{"formula": "Ge(H2PO4)(H2O)2⁺ (aq)", "case": "trigonal pyramidal, singlet, ligand bound by 1 phosphoryl O, protonated at phosphoryl O ×2; ligand, in any protonation state: phosphate", "xc": "B3LYP-D4/C-PCM with 12 explicit outer waters", "mean bond length from Ge to the ligand's phosphoryl O [Å]": 1.936, "mean bond length from Ge to water [Å]": 2.017, "number of hydrogen bonds donated to the outer waters": 5, "number of hydrogen bonds accepted from the outer waters": 4}